DFT results

Crystal & Space group & System & Method & Remark & Result \\
\hline
hexagonal gallium nitride & - & antimony-on-gallium substitution (Sb_Ga), N↑ − N↓ equivalent to 1 μB at q = +1 and 0 μB at q = 0 & HISS & one vibration describes it poorly; such barriers missed their lab check, and real ones can be far lower & classical electron trapping barrier from configuration-coordinate potential energy curves, defect charge +1 before capture 0.00 eV; Marcus activation energy for electron capture by the defect in charge state +1 0.02 eV; height of the crossing point above the initial-state minimum in the configuration coordinate diagram, hole capture at q = 0 1.24 eV; Marcus barrier for valence-band hole capture by the 0 charge state 0.72 eV \\
monoclinic hafnium oxide & No. 14 & fluorine at an interstitial site (F_i), total magnetization (μB): 2 for q = +1, 1 for q = 0, metastable minimum for q = +1 & DD-r2SCAN & the same atoms are lower as another defect; the host also self-traps holes; from an extrapolated curve; such barriers missed their lab check, and real ones can be far lower & height of the crossing point above the initial-state minimum in the configuration coordinate diagram, hole capture at q = 0 0.04 eV; Marcus barrier for valence-band hole capture by the 0 charge state 0.04 eV \\
alpha-quartz silica & No. 154 & magnesium-on-silicon substitution (Mg_Si), N↑ − N↓ equivalent to 1 μB at q = +1 and 0 μB at q = 0 & r2SCAN meta-GGA & it has rearranged away from the named sites; the same atoms are lower as another defect; the spin is unsure; from an extrapolated curve; such barriers missed their lab check, and real ones can be far lower & height of the crossing point above the initial-state minimum in the configuration coordinate diagram, hole capture at q = 0 0.03 eV; Marcus barrier for valence-band hole capture by the 0 charge state 0.03 eV \\
Si2N2O & Cmc21 & vacancy of Si, net spin 0 μB at charge 0 and 1 μB at charge -1, in a metastable form at charge -1 & HISS & one charge is never the lowest (negative U); such barriers missed their lab check, and real ones can be far lower & classical electron trapping barrier from configuration-coordinate potential energy curves, defect charge 0 before capture 1.51 eV; Marcus activation energy for electron capture by the defect in charge state 0 1.34 eV; height of the crossing point above the initial-state minimum in the configuration coordinate diagram, hole capture at q = -1 1.26 eV; Marcus barrier for valence-band hole capture by the -1 charge state 1.07 eV \\
4H-silicon carbide & - & tantalum at an interstitial site (Ta_i), N↑ − N↓ equivalent to 1 μB at q = +2 and 0 μB at q = +1 & HSE06 hybrid DFT & from an extrapolated curve; such barriers missed their lab check, and real ones can be far lower & height of the crossing point above the initial-state minimum in the configuration coordinate diagram, hole capture at q = +1 1.63 eV \\
beta-silicon nitride & - & missing nitrogen atom (V_N), on N bonded to 3 Si at 1.74 Å on average, magnetization 0 μB per cell at charge -1 and 1 μB per cell at charge -2, not the lowest-energy form at charge -2 & HISS & from an extrapolated curve; such barriers missed their lab check, and real ones can be far lower & classical electron trapping barrier from configuration-coordinate potential energy curves, defect charge -1 before capture 0.00 eV \\
monoclinic IGZO & No. 10 & mercury-on-gallium substitution (Hg_Ga), ordered cation arrangement, net magnetization 1 μB (q = 0), 0 μB (q = -1) & DD-r2SCAN & such barriers missed their lab check, and real ones can be far lower & classical electron trapping barrier from configuration-coordinate potential energy curves, defect charge 0 before capture 0.68 eV; Marcus activation energy for electron capture by the defect in charge state 0 0.74 eV; Marcus barrier for valence-band hole capture by the -1 charge state 0.19 eV \\
beta-Ga2O3 & C2/m & N on O's site, on the O site with 4 Ga neighbours at a mean 2.01 Å, net spin 1 μB at charge 0 and 0 μB at charge -1, in a metastable form at charge 0 & HISS & the host also self-traps holes; from an extrapolated curve; such barriers missed their lab check, and real ones can be far lower & height of the crossing point above the initial-state minimum in the configuration coordinate diagram, hole capture at q = -1 0.29 eV \\